First-principles data

Calculations on Rb2TeSe4 (C2/m) with r²SCAN+rVV10 yield a net spin moment of 0.00 μB/atom.
With r2SCAN meta-GGA, we obtain for SnAlTi6H2 (Fm-3m) (remark: the magnetic order is undecided) a net spin moment of 0.10 μB/atom.
Calculations on ordered Ta0.5Nb2.5Si2 (P4/m) with r2SCAN meta-GGA yield a net spin moment of 0.00 μB/atom.
Calculations on TaLaSrO5 (Cmc21) with r²SCAN+rVV10 yield a net spin moment of 0.00 μB/atom.
With r2SCAN meta-GGA, we obtain for HgZnSe4C4N4 (I-4) a net spin moment of 0.00 μB/atom.
Calculations on ReNa2O4F (P4222) with DFT (PBE) yield a net spin moment of 0.00 μB/atom.
With r2SCAN meta-GGA, we obtain for Li2GeAs2 (Ibam) a net spin moment of 0.00 μB/atom.
Calculations on Li2SeBr6 (P-31m) with r²SCAN+rVV10 yield a net spin moment of 0.00 μB/atom.
With r2SCAN meta-GGA, we obtain for LiGe2N3 (Cmc21) a net spin moment of 0.00 μB/atom.
Calculations on FeKTe2 (I-42d) with r²SCAN+rVV10 yield a net spin moment of 0.00 μB/atom.
Calculations on TcCrNa2O6 (P21/c) with r²SCAN+U yield a net spin moment of 0.00 μB/atom.
With DFT (PBE), we obtain for MgLu2O4 (Fd-3m) a net spin moment of 0.00 μB/atom.
With r²SCANh, we obtain for Zn2SiS4 (P-42m) a net spin moment of 0.00 μB/atom.
Calculations on ScZnKTe3 (Cmcm) with r2SCAN meta-GGA yield a net spin moment of 0.00 μB/atom.
Calculations on EuSbSiO6 (P312) with r2SCAN meta-GGA yield a net spin moment of 0.67 μB/atom.
With DFT (PBE), we obtain for half-Heusler BiCoZr a net spin moment of 0.00 μB/atom.